Computed values

NaCl (sodium chloride) by SevenNet-0 (machine-learned potential) → vL (polycrystal) 4.570 km/s, transverse sound velocity vt of the polycrystalline aggregate 2.563 km/s, Debye temperature from elastic constants 298.6 K [observed: longitudinal speed of sound = 4.555 km/s (rock salt, 298 K, Hill average of measured single-crystal constants, ultrasonic pulse), transverse speed of sound = 2.612 km/s (rock salt, 300 K, Hill average from single-crystal constants, ultrasonic pulse), Debye temperature = 281 K (298 K, calorimetric, room temperature fit)]